First-principles data

| compound | case | method | remark | forward barrier from the adsorbed state [eV] | ΔE‡_overall (maximum of E_j − E_i with state j after state i) [eV] |
|---|---|---|---|---|---|
| hydroxylated α-cristobalite SiO2(101) (4.9 OH/nm², single silanols) | etch step (*O)3Si(NH2) + HCl(g) → (*O)2SiCl(NH2) + *OH (HCl breaking the Si-O back bond), 1.63 nm² cell | HSE06-D3(BJ)//r2SCAN+rVV10 with a ωB97M-V cluster correction | r2SCAN+rVV10 missed its lab check on barriers; a higher saddle may lie on the way; a proton is already shared or passed in the adsorbed state | 1.87 | 1.87 |